When MgBeSi2P4 (space group I-4) (temperature: 600, carriers: electrons, doping: 19) is calculated with AMSET, without screening, in r²SCAN with spin-orbit coupling, the mobility of electrons at 600 K by AMSET is 127 cm²/(V s), the Seebeck coefficient with 10¹⁹ electrons per cm³ at 600 K by AMSET is -302 μV/K and the peak power factor with electrons at 600 K by AMSET is 26.6 μW/(cm K²).